Relaxed structures from a DFT study of Mo on Si's site at the C core of the Frank partial of vacancy type in SiC (P63mc)

They can include metastable forms and reference structures, such as a clean host or a free molecule. Learned potentials proposed many of the starting structures, and made any amorphous part.

The defect in the dipole's cell (C360MoSi359, net moment 2 μB), relaxed in r2SCAN:
720
Lattice="15.9459 -19.0004 0.0069 16.0182 19.0004 0.1043 0 0 12.3107" pbc="T T T"
Si 21.266 -10.882 0.045
C 15.935 -9.073 0.032
Si 19.473 -8.433 0.049
C 14.194 -6.487 0.05
C 21.252 -8.994 0.052
C 19.48 -6.545 0.071
Si 15.98 -5.928 0.067
Si 21.235 -5.864 0.074
C 16.027 -4.058 0.103
C 21.251 -3.998 0.093
C 10.703 -3.717 0.066
Si 17.791 -3.436 0.108
Si 12.539 -3.329 0.101
C 17.868 -1.563 0.147
Si 21.356 -0.913 0.149
C 9.018 2.959 0.104
Si 10.738 3.763 0.137
Si 21.249 3.989 0.145
Si 16.032 4.058 0.147
C 10.703 5.625 0.108
Si 7.125 5.755 0.063
C 21.277 5.85 0.106
C 16.013 5.932 0.119
Si 12.463 6.385 0.113
Si 17.772 6.571 0.113
C 7.129 7.662 0.064
C 12.473 8.262 0.093
C 17.77 8.463 0.09
Si 10.663 8.687 0.083
Si 15.993 9.08 0.089
C 10.664 10.569 0.064
C 12.661 -1.501 0.182
Si 16.126 -0.932 0.157
Si 10.945 -0.821 0.2
C 16.121 0.932 0.187
C 11.042 0.959 0.222
Si 14.382 1.553 0.195
Si 19.538 1.551 0.218
C 14.294 3.414 0.153
C 19.493 3.422 0.153
C 21.275 0.916 0.301
Mo 8.962 0.892 0.515
Si 6.345 0.257 1.337
C 25.259 0.46 1.346
C 7.988 -3.334 1.433
C 2.628 -2.903 1.45
Si 4.458 -2.315 1.429
C 4.495 -0.357 1.364
Si 0.79 0.324 1.431
C 16.785 -16.753 1.475
C 18.622 -14.201 1.525
C 13.235 -14.038 1.503
Si 15.033 -13.488 1.516
C 15.043 -11.57 1.544
C 9.732 -11.1 1.52
Si 13.287 -10.823 1.538
C 7.944 -8.391 1.505
Si 11.514 -8.149 1.541
C 6.16 -5.684 1.483
Si 7.966 -5.239 1.472
Si 24.227 -1.103 1.539
C 30.894 -0.306 1.541
Si 27.186 0.531 1.48
C 6.347 2.294 1.505
Si 2.668 2.878 1.477
Si 20.411 -13.517 1.552
C 20.404 -11.587 1.576
Si 18.609 -10.996 1.564
C 18.598 -9.096 1.582
C 13.266 -8.931 1.555
C 23.925 -8.743 1.601
Si 16.83 -8.456 1.577
Si 22.118 -8.303 1.596
C 16.843 -6.567 1.602
C 22.117 -6.435 1.61
C 11.518 -6.267 1.559
Si 18.609 -5.935 1.613
Si 13.337 -5.829 1.59
Si 23.865 -5.709 1.6
C 18.644 -4.062 1.64
C 13.391 -3.979 1.634
C 23.843 -3.889 1.597
Si 15.176 -3.414 1.646
Si 20.394 -3.403 1.64
Si 9.807 -3.018 1.603
Si 25.496 -2.975 1.592
C 29.11 -2.932 1.567
C 27.367 2.521 1.564
Si 29.189 3.026 1.578
Si 8.057 3.336 1.62
Si 23.878 3.799 1.577
C 8.032 5.243 1.623
C 23.934 5.645 1.589
Si 25.755 6.002 1.602
Si 9.785 6.108 1.639
Si 20.416 6.507 1.642
C 9.8 7.991 1.626
Si 7.984 8.379 1.605
C 15.125 8.425 1.632
C 20.418 8.389 1.622
Si 23.995 8.72 1.61
Si 13.331 8.945 1.628
Si 18.656 9.075 1.624
C 13.321 10.845 1.607
C 18.641 10.973 1.606
Si 11.511 11.302 1.601
Si 22.2 11.408 1.605
Si 16.858 11.633 1.604
C 11.496 13.217 1.589
C 16.84 13.556 1.584
Si 13.217 14.09 1.581
Si 18.637 14.17 1.58
Si 14.972 16.755 1.557
C 15.263 -1.55 1.691
C 20.488 -1.543 1.681
Si 13.532 -0.908 1.712
Si 18.728 -0.936 1.69
C 13.548 0.932 1.741
C 18.694 0.929 1.746
Si 16.956 1.563 1.724
C 11.679 3.334 1.693
C 16.896 3.44 1.689
C 22.094 3.359 1.688
Si 13.409 3.993 1.687
Si 18.642 4.055 1.687
C 13.375 5.846 1.657
C 18.642 5.931 1.656
Si 15.127 6.538 1.654
C 9.873 -1.166 1.785
Si 11.796 1.518 1.763
Si 22.167 1.514 1.879
C 8.637 -0.193 2.267
C 7.205 -0.645 2.723
Si 24.479 1.274 2.831
Si 7.138 -2.567 2.941
Si 3.559 0.305 2.937
C 14.042 -16.692 3.008
Si 15.875 -16.098 3.019
Si 12.383 -13.298 3.046
Si 8.847 -7.855 3.044
C 8.83 -5.956 3.027
Si 5.297 -4.97 3.015
C 5.317 -3.039 2.982
C 1.716 -0.327 2.962
C 28.06 -0.269 3.042
C 3.586 2.235 3.011
Si 5.402 2.916 3.047
C 15.915 -14.173 3.051
Si 17.715 -13.556 3.067
C 17.718 -11.637 3.096
C 12.385 -11.385 3.072
Si 15.944 -10.969 3.089
Si 21.265 -10.881 3.124
Si 10.638 -10.571 3.062
C 15.935 -9.073 3.109
C 21.252 -8.993 3.13
C 10.6 -8.68 3.072
Si 14.178 -8.365 3.101
Si 19.473 -8.433 3.127
Si 24.799 -8.037 3.141
C 14.194 -6.487 3.126
C 19.48 -6.545 3.148
C 24.8 -6.166 3.138
Si 15.98 -5.928 3.144
Si 10.657 -5.572 3.095
Si 26.521 -5.266 3.134
C 10.7 -3.703 3.142
Si 22.99 -3.315 3.135
C 26.493 -3.335 3.128
Si 28.158 -2.332 3.101
C 23.154 -1.419 3.11
Si 29.961 0.356 3.076
C 24.699 3.092 3.094
Si 26.545 3.324 3.113
C 5.386 4.877 3.088
C 26.603 5.246 3.137
Si 7.12 5.757 3.148
Si 23.075 6.327 3.14
C 7.127 7.662 3.145
C 23.077 8.202 3.147
C 10.664 10.567 3.142
C 21.302 10.842 3.146
C 15.975 10.982 3.147
Si 14.175 11.554 3.142
Si 19.533 11.578 3.144
C 14.147 13.495 3.123
C 19.517 13.493 3.124
Si 15.927 14.187 3.12
C 15.902 16.117 3.099
Si 17.725 16.747 3.091
Si 21.235 -5.864 3.152
C 16.027 -4.057 3.178
C 21.252 -3.998 3.171
Si 17.791 -3.436 3.184
Si 12.54 -3.331 3.176
C 17.867 -1.563 3.223
Si 16.125 -0.933 3.23
Si 21.357 -0.913 3.226
C 8.987 2.869 3.195
C 14.294 3.413 3.231
C 19.494 3.422 3.23
Si 10.737 3.752 3.22
Si 21.249 3.989 3.222
Si 16.032 4.057 3.224
C 10.691 5.612 3.189
C 21.277 5.85 3.183
C 16.012 5.931 3.197
Si 12.46 6.378 3.191
Si 17.771 6.57 3.191
C 12.47 8.257 3.171
C 17.769 8.463 3.168
Si 10.662 8.686 3.162
Si 21.321 8.952 3.157
Si 15.993 9.078 3.167
C 12.665 -1.504 3.251
Si 10.949 -0.857 3.292
C 11.025 0.926 3.347
C 16.118 0.932 3.26
Si 14.379 1.553 3.268
Si 19.539 1.551 3.295
C 21.276 0.916 3.378
Si 9.212 1.03 3.528
Si 6.319 0.198 4.347
C 4.473 -0.372 4.446
C 25.259 0.46 4.423
C 7.989 -3.334 4.505
C 2.618 -2.909 4.53
Si 4.441 -2.323 4.51
Si 0.787 0.323 4.511
C 16.783 -16.754 4.553
C 18.619 -14.201 4.603
C 13.235 -14.038 4.58
Si 15.033 -13.488 4.594
Si 20.407 -13.515 4.632
C 15.043 -11.57 4.622
C 9.731 -11.101 4.597
Si 18.608 -10.995 4.642
Si 13.287 -10.823 4.615
C 13.266 -8.93 4.632
C 7.944 -8.391 4.582
Si 11.514 -8.148 4.617
C 11.518 -6.265 4.633
C 6.16 -5.684 4.56
Si 7.967 -5.237 4.552
C 29.109 -2.932 4.646
Si 24.227 -1.103 4.616
C 30.892 -0.306 4.619
Si 27.186 0.531 4.558
C 6.345 2.277 4.569
C 27.367 2.52 4.642
Si 2.664 2.877 4.557
Si 14.97 16.754 4.635
C 20.402 -11.586 4.655
C 18.598 -9.095 4.659
C 23.925 -8.743 4.679
Si 16.83 -8.456 4.655
Si 22.118 -8.303 4.674
C 16.843 -6.566 4.679
C 22.117 -6.435 4.688
Si 18.609 -5.935 4.69
Si 13.338 -5.83 4.666
Si 23.865 -5.709 4.678
C 18.645 -4.063 4.717
C 13.394 -3.98 4.709
C 23.843 -3.888 4.675
Si 15.179 -3.416 4.721
Si 20.395 -3.403 4.717
Si 9.809 -3.011 4.687
Si 25.496 -2.975 4.67
Si 29.189 3.026 4.656
Si 8.036 3.31 4.712
Si 23.878 3.799 4.654
C 8.03 5.221 4.696
C 23.934 5.645 4.667
C 13.373 5.844 4.735
C 18.642 5.931 4.733
Si 25.755 6.002 4.68
Si 9.78 6.102 4.72
Si 15.127 6.537 4.732
Si 20.416 6.506 4.72
C 9.798 7.986 4.703
Si 7.983 8.379 4.683
C 15.125 8.424 4.71
C 20.418 8.388 4.7
Si 23.995 8.72 4.688
Si 13.33 8.943 4.706
Si 18.655 9.074 4.704
C 13.32 10.844 4.685
C 18.64 10.972 4.687
Si 11.511 11.301 4.679
Si 22.2 11.408 4.683
Si 16.856 11.631 4.683
C 11.496 13.217 4.667
C 16.837 13.553 4.663
Si 13.217 14.089 4.659
Si 18.632 14.166 4.659
C 15.268 -1.551 4.765
C 20.489 -1.543 4.758
Si 13.539 -0.912 4.787
Si 18.729 -0.936 4.765
C 13.562 0.929 4.818
C 18.694 0.928 4.822
Si 16.957 1.563 4.798
C 11.679 3.325 4.771
C 16.897 3.439 4.766
C 22.094 3.359 4.765
Si 13.411 3.992 4.764
Si 18.642 4.055 4.764
C 9.935 -1.177 4.876
Si 11.824 1.51 4.862
Si 22.167 1.514 4.956
C 8.756 -0.077 5.17
C 7.274 -0.564 5.726
Si 24.479 1.274 5.909
Si 7.174 -2.518 5.998
C 1.714 -0.327 6.043
Si 3.557 0.301 6.014
C 14.042 -16.692 6.086
Si 15.874 -16.098 6.098
C 15.915 -14.173 6.129
Si 17.714 -13.556 6.145
Si 12.383 -13.298 6.124
C 12.385 -11.385 6.149
Si 10.638 -10.571 6.139
C 10.601 -8.68 6.149
Si 8.847 -7.854 6.122
C 8.832 -5.956 6.104
Si 5.31 -4.955 6.092
C 5.34 -3.011 6.057
C 28.06 -0.269 6.12
C 3.586 2.234 6.087
Si 5.405 2.907 6.115
C 17.718 -11.637 6.174
Si 15.943 -10.969 6.166
Si 21.265 -10.883 6.201
C 15.936 -9.074 6.186
C 21.252 -8.994 6.208
Si 14.179 -8.366 6.178
Si 19.473 -8.433 6.204
Si 24.799 -8.037 6.218
C 14.195 -6.488 6.202
C 19.48 -6.545 6.226
C 24.8 -6.166 6.216
Si 15.981 -5.929 6.221
Si 21.235 -5.864 6.229
Si 10.661 -5.574 6.172
Si 26.521 -5.266 6.212
C 21.251 -3.998 6.248
C 10.707 -3.71 6.218
Si 22.989 -3.315 6.213
C 26.493 -3.335 6.206
Si 28.158 -2.332 6.18
C 23.153 -1.419 6.187
Si 29.961 0.356 6.155
C 24.699 3.092 6.172
Si 26.545 3.324 6.19
C 5.384 4.872 6.162
C 26.603 5.246 6.215
Si 7.12 5.75 6.222
Si 23.075 6.327 6.217
C 7.128 7.657 6.219
C 23.077 8.202 6.225
C 12.469 8.257 6.249
C 17.769 8.463 6.247
Si 10.661 8.685 6.239
Si 21.322 8.953 6.235
Si 15.992 9.078 6.245
C 10.664 10.567 6.22
C 21.303 10.843 6.225
C 15.974 10.982 6.226
Si 14.175 11.553 6.22
Si 19.537 11.582 6.221
C 14.146 13.495 6.202
C 19.525 13.503 6.201
Si 15.926 14.187 6.199
C 15.9 16.116 6.178
Si 17.722 16.747 6.171
C 16.029 -4.058 6.254
Si 17.793 -3.436 6.261
Si 12.547 -3.335 6.253
C 17.871 -1.564 6.299
C 12.688 -1.509 6.332
Si 16.131 -0.934 6.305
Si 21.356 -0.913 6.304
C 16.126 0.931 6.337
Si 14.391 1.552 6.346
C 8.991 2.867 6.276
C 14.296 3.412 6.307
C 19.494 3.421 6.307
Si 10.737 3.75 6.3
Si 21.25 3.989 6.3
Si 16.034 4.057 6.301
C 10.691 5.609 6.266
C 21.277 5.85 6.261
C 16.012 5.931 6.275
Si 12.46 6.378 6.269
Si 17.772 6.57 6.269
Si 10.978 -0.865 6.376
C 11.049 0.923 6.431
Si 19.539 1.551 6.372
C 21.275 0.916 6.455
Si 9.23 1.028 6.57
Si 6.358 0.231 7.395
C 4.495 -0.359 7.515
C 25.259 0.46 7.501
C 16.785 -16.754 7.632
C 6.165 -5.678 7.637
Si 7.971 -5.229 7.625
C 8 -3.321 7.574
C 2.627 -2.903 7.607
Si 4.456 -2.309 7.584
Si 0.791 0.323 7.591
Si 27.186 0.531 7.636
C 6.353 2.286 7.644
Si 2.667 2.877 7.634
C 18.62 -14.201 7.681
C 13.234 -14.038 7.658
Si 15.033 -13.488 7.672
Si 20.408 -13.518 7.708
C 15.043 -11.57 7.7
C 20.402 -11.587 7.731
C 9.732 -11.1 7.675
Si 18.608 -10.995 7.719
Si 13.287 -10.823 7.693
C 18.598 -9.095 7.737
C 13.267 -8.931 7.71
Si 16.829 -8.456 7.732
C 7.945 -8.39 7.66
Si 11.515 -8.151 7.693
C 11.522 -6.271 7.708
Si 13.34 -5.833 7.743
Si 25.496 -2.975 7.748
C 29.11 -2.932 7.724
Si 24.226 -1.103 7.694
C 30.894 -0.306 7.699
C 27.366 2.52 7.719
Si 29.188 3.026 7.734
Si 23.878 3.799 7.732
C 23.934 5.645 7.744
C 11.496 13.217 7.745
C 16.841 13.556 7.741
Si 13.217 14.09 7.737
Si 18.638 14.172 7.736
Si 14.971 16.755 7.714
C 23.925 -8.742 7.755
Si 22.118 -8.303 7.752
C 16.842 -6.566 7.758
C 22.117 -6.435 7.765
Si 18.608 -5.935 7.768
Si 23.865 -5.709 7.756
C 18.644 -4.062 7.795
C 13.399 -3.985 7.785
C 23.842 -3.888 7.753
Si 15.183 -3.417 7.799
Si 20.394 -3.403 7.796
Si 9.82 -3.013 7.76
C 15.282 -1.554 7.843
C 20.488 -1.543 7.836
Si 18.728 -0.937 7.844
Si 8.042 3.313 7.79
C 11.685 3.327 7.848
C 16.898 3.439 7.843
C 22.093 3.359 7.843
Si 13.416 3.994 7.842
Si 18.643 4.055 7.841
C 8.031 5.223 7.772
C 13.375 5.845 7.812
C 18.643 5.931 7.811
Si 25.755 6.002 7.758
Si 9.78 6.104 7.797
Si 15.128 6.538 7.81
Si 20.416 6.507 7.798
C 9.798 7.987 7.78
Si 7.983 8.38 7.759
C 15.125 8.425 7.788
C 20.418 8.389 7.778
Si 23.995 8.72 7.766
Si 13.331 8.944 7.784
Si 18.656 9.076 7.781
C 13.32 10.844 7.762
C 18.642 10.975 7.764
Si 11.511 11.302 7.756
Si 22.202 11.412 7.76
Si 16.858 11.633 7.76
C 9.952 -1.179 7.942
Si 13.559 -0.913 7.864
C 13.579 0.929 7.894
C 18.697 0.928 7.9
Si 11.843 1.513 7.938
Si 16.96 1.562 7.877
Si 22.166 1.514 8.034
C 8.771 -0.066 8.202
C 7.288 -0.554 8.779
Si 24.479 1.274 8.987
C 5.35 -3.005 9.132
Si 7.185 -2.511 9.067
C 1.728 -0.324 9.121
Si 3.58 0.305 9.089
C 14.042 -16.691 9.164
Si 15.875 -16.098 9.175
C 15.916 -14.173 9.207
Si 17.715 -13.556 9.223
Si 12.383 -13.298 9.202
C 12.385 -11.384 9.227
Si 15.944 -10.969 9.244
Si 10.638 -10.571 9.217
C 10.601 -8.68 9.227
Si 8.847 -7.854 9.198
C 8.834 -5.955 9.179
Si 10.665 -5.583 9.245
Si 5.314 -4.95 9.168
C 28.06 -0.269 9.198
Si 29.962 0.356 9.233
C 3.593 2.237 9.166
Si 5.413 2.91 9.192
C 24.699 3.092 9.25
C 5.387 4.873 9.239
Si 17.731 16.751 9.248
C 17.719 -11.637 9.251
Si 21.265 -10.881 9.278
C 15.936 -9.073 9.265
C 21.251 -8.993 9.285
Si 14.178 -8.366 9.257
Si 19.472 -8.432 9.282
Si 24.799 -8.037 9.296
C 14.194 -6.487 9.282
C 19.479 -6.544 9.304
C 24.8 -6.166 9.294
Si 15.98 -5.928 9.3
Si 21.234 -5.864 9.307
Si 26.521 -5.265 9.29
C 16.028 -4.058 9.335
C 21.251 -3.998 9.326
C 10.718 -3.725 9.285
Si 17.792 -3.436 9.341
Si 12.555 -3.34 9.328
Si 22.989 -3.315 9.291
C 26.492 -3.335 9.284
Si 28.158 -2.332 9.257
C 23.153 -1.419 9.265
Si 26.544 3.324 9.268
C 26.603 5.247 9.293
C 10.692 5.615 9.341
Si 7.119 5.759 9.296
C 21.277 5.85 9.339
Si 23.075 6.328 9.295
Si 12.462 6.381 9.347
Si 17.773 6.571 9.346
C 7.126 7.664 9.293
C 23.078 8.202 9.303
C 12.47 8.259 9.326
C 17.77 8.464 9.324
Si 10.662 8.687 9.316
Si 21.322 8.954 9.312
Si 15.993 9.08 9.323
C 10.664 10.568 9.297
C 21.304 10.845 9.301
C 15.975 10.983 9.303
Si 14.175 11.555 9.297
Si 19.539 11.585 9.299
C 14.148 13.497 9.279
C 19.529 13.506 9.279
Si 15.929 14.189 9.276
C 15.905 16.119 9.256
C 17.871 -1.564 9.38
C 12.709 -1.516 9.402
Si 11.011 -0.87 9.431
Si 16.13 -0.934 9.389
Si 21.356 -0.913 9.382
C 16.13 0.931 9.416
Si 14.397 1.553 9.426
C 8.997 2.872 9.352
C 14.3 3.413 9.384
C 19.493 3.421 9.385
Si 10.744 3.758 9.376
Si 21.249 3.989 9.378
Si 16.036 4.058 9.379
C 16.014 5.932 9.352
C 11.071 0.919 9.493
C 21.275 0.916 9.534
Si 19.538 1.551 9.451
Si 9.264 1.038 9.611
Si 6.386 0.251 10.482
C 4.521 -0.357 10.601
C 25.259 0.46 10.579
C 16.786 -16.753 10.708
C 13.235 -14.038 10.736
Si 15.033 -13.488 10.749
C 7.945 -8.39 10.737
C 6.166 -5.677 10.714
Si 7.972 -5.231 10.701
C 8.008 -3.325 10.65
C 2.635 -2.9 10.685
Si 4.467 -2.306 10.662
Si 0.794 0.325 10.666
Si 27.186 0.531 10.713
C 6.365 2.289 10.725
Si 2.669 2.878 10.71
C 18.622 -14.2 10.758
Si 20.411 -13.518 10.786
C 15.043 -11.57 10.777
C 20.404 -11.587 10.809
C 9.732 -11.1 10.752
Si 18.609 -10.996 10.797
Si 13.287 -10.823 10.771
C 18.598 -9.095 10.815
C 13.266 -8.931 10.788
C 23.924 -8.742 10.833
Si 16.829 -8.456 10.81
Si 22.118 -8.303 10.829
Si 11.514 -8.15 10.773
C 16.842 -6.566 10.836
C 22.117 -6.434 10.843
C 11.519 -6.268 10.79
Si 18.608 -5.935 10.846
Si 13.337 -5.831 10.824
Si 23.865 -5.709 10.833
C 23.843 -3.888 10.83
Si 9.837 -3.045 10.823
Si 25.496 -2.975 10.825
C 29.11 -2.931 10.801
Si 24.226 -1.102 10.772
C 30.896 -0.305 10.775
C 27.367 2.521 10.797
Si 29.189 3.026 10.811
Si 23.878 3.799 10.81
C 8.031 5.243 10.84
C 23.934 5.645 10.822
Si 25.755 6.002 10.836
Si 7.983 8.38 10.836
Si 23.995 8.721 10.843
C 13.321 10.846 10.839
C 18.642 10.977 10.841
Si 11.511 11.302 10.834
Si 22.203 11.412 10.838
Si 16.859 11.634 10.838
C 11.496 13.218 10.822
C 16.843 13.558 10.818
Si 13.217 14.09 10.814
Si 18.641 14.174 10.813
Si 14.973 16.756 10.791
C 18.644 -4.062 10.874
C 13.393 -3.981 10.87
Si 15.178 -3.415 10.88
Si 20.394 -3.403 10.874
C 15.271 -1.552 10.927
C 20.488 -1.543 10.915
Si 18.728 -0.936 10.924
Si 8.06 3.332 10.872
C 11.691 3.341 10.918
C 16.897 3.439 10.923
C 22.093 3.359 10.921
Si 13.417 3.998 10.918
Si 18.642 4.055 10.92
C 13.378 5.85 10.889
C 18.643 5.931 10.889
Si 9.783 6.109 10.874
Si 15.129 6.54 10.887
Si 20.416 6.507 10.875
C 9.799 7.992 10.857
C 15.126 8.426 10.865
C 20.418 8.389 10.855
Si 13.332 8.946 10.861
Si 18.656 9.077 10.858
C 9.992 -1.226 10.972
Si 13.542 -0.909 10.95
C 13.576 0.932 10.969
C 18.695 0.928 10.98
Si 11.839 1.528 11.01
Si 16.957 1.563 10.958
C 8.836 -0.186 11.14
Si 22.166 1.514 11.112
C 7.406 -0.566 11.835
Si 24.479 1.275 12.065
C 14.043 -16.691 12.241
Si 5.317 -4.95 12.246
C 5.36 -2.998 12.21
Si 7.206 -2.529 12.159
C 1.725 -0.324 12.195
Si 3.575 0.308 12.163
C 3.593 2.237 12.242
Si 15.876 -16.098 12.252
C 15.916 -14.173 12.284
Si 17.716 -13.556 12.3
Si 12.383 -13.298 12.279
C 17.719 -11.637 12.329
C 12.385 -11.384 12.305
Si 15.944 -10.969 12.322
Si 10.638 -10.571 12.295
C 10.6 -8.68 12.305
Si 14.178 -8.365 12.334
Si 8.846 -7.855 12.276
C 8.83 -5.956 12.259
Si 10.659 -5.579 12.331
Si 28.158 -2.332 12.334
C 23.153 -1.419 12.343
C 28.061 -0.269 12.275
Si 29.962 0.357 12.309
Si 5.413 2.909 12.27
C 24.699 3.092 12.327
Si 26.545 3.324 12.346
C 5.391 4.871 12.319
C 15.905 16.119 12.332
Si 17.73 16.751 12.323
Si 24.799 -8.037 12.373
C 24.8 -6.166 12.371
Si 26.521 -5.266 12.367
Si 22.989 -3.315 12.369
C 26.493 -3.335 12.361
C 26.603 5.247 12.37
Si 23.075 6.328 12.373
C 23.078 8.202 12.38
Si 21.322 8.953 12.39
C 21.304 10.843 12.378
C 15.975 10.983 12.38
Si 14.175 11.555 12.375
Si 19.539 11.585 12.376
C 14.148 13.497 12.356
C 19.531 13.508 12.357
Si 15.929 14.189 12.353
